First-principles data

PET-OMat-S (machine-learned potential) predicts that Rb$_{2}$SnF$_{6}$ (rubidium hexafluorostannate) in P$\bar{3}$ (applied [0001]–[1$\bar{1}$00] shear of +5.4%) has a strain energy of 1.316 meV atom⁻¹ and a shearing stress (τ) of 0.419 GPa.
PBE predicts that zinc-blende GaAs in F-43m (-1% uniaxial strain along [001]) has a strain energy of 0.544 meV atom⁻¹ and a tension-positive uniaxial stress of -0.726 GPa.